Computed values

With HSE06, we obtain for the lanthanum yttrium selenide LaYSe3 in Pnma a theoretical energy gap of 2.07 eV.